Calculated properties

* Mn4Fe3Al (Pmmm), (001) surface: r²SCAN surface energy 1.92 J/m²
* HgBaGeTe4 (Ama2), (110) surface: r²SCAN surface energy 0.25 J/m²
* Ga2ZnS4 (P-42m), (101) surface: r²SCAN surface energy 0.60 J/m²
* Fe3Si (Fm-3m), (331) surface: r²SCAN surface energy 2.30 J/m²
* Re2TaTi (Fm-3m), (311) surface: r²SCAN surface energy 3.58 J/m²
* Ni4CaB (P6/mmm), (10-10) surface, non-spin-polarized: GGA-PBEsol surface energy 1.99 J/m²
* chalcopyrite CuGaTe2 (I-42d), (101) surface: r²SCAN+rVV10 surface energy 0.57 J/m²
* Ag3GeO4 (P-43n), (310) surface: r²SCAN (remark: perhaps lowered by a distortion) surface energy 0.68 J/m²
* SrMgO2 (Pnma), (102) surface: r²SCAN surface energy 1.07 J/m²
* SnMgBi2O6 (R3), (01-12) surface: r²SCAN surface energy 0.77 J/m²
* Cu2ZnGeTe4 (I-42m), (111) surface: r²SCAN surface energy 0.41 J/m²
* Ta16MnNi7O48 (C2/m), (001) surface: r²SCAN+U surface energy 1.30 J/m²
* Ga2ZnSc3 (P-3m1), (12-34) surface: r²SCAN surface energy 1.43 J/m²
* L21 AlNbRu2, (110) surface: r²SCAN surface energy 2.79 J/m²
* YAg8 (I4/mmm), (100) surface: r²SCAN surface energy 1.00 J/m²
* double perovskite WMgCa2O6, (11-1) surface: r²SCAN surface energy 1.33 J/m²
* Ba3P4 (Fdd2), (111) surface: r²SCAN+rVV10 surface energy 0.61 J/m²
* W4Nb (C2/m), (100) surface: r²SCAN surface energy 3.40 J/m²
* AuRh3La4 (Pmm2), (112) surface: r²SCAN surface energy 0.94 J/m²
* wurtzite-stannite MgCu2SiSe4, (010) surface: r²SCAN surface energy 0.21 J/m²
* Cu2HgSiSe2S2 (C2), (110) surface: r²SCAN surface energy 0.41 J/m²
* Cd2Cu3O5 (Cmmm), (001) surface: r²SCAN (remark: may be polar) surface energy 1.13 J/m²
* Bi5Pt2 (C2/c), (001) surface: r²SCAN (remark: perhaps lowered by a distortion) surface energy 0.50 J/m²
* Pt7Mg12Ca2 (P-6), (41-50) surface: r²SCAN surface energy 1.05 J/m²
* perovskite-type Rh3YB, (211) surface: r²SCAN surface energy 2.38 J/m²
* Zr8C4N3 (C2/m), (001) surface: r²SCAN surface energy 1.72 J/m²
* Sn7Be8ZrAs12P4 (P1), (01-2) surface: r²SCAN (remark: may be polar) surface energy 0.90 J/m²
* Nb3Al2 (P4/mbm), (211) surface: r²SCAN surface energy 2.30 J/m²
* W8CaBa7O32 (I-4), (103) surface: r²SCAN surface energy 0.56 J/m²
* LaNi3B (Imma), (121) surface, no spin: r²SCAN surface energy 1.60 J/m²
* Zn4SeS3 (P-43m), (100) surface: r²SCAN surface energy 0.72 J/m²
* Pb2Cs2Te3 (C2/c), (111) surface: r²SCAN+rVV10 surface energy 0.28 J/m²